Q: What does PET-OMAD-S (machine-learned potential) give for TiCrC2 (R-3m)?
A: The cell volume per atom is 9 A^3/atom.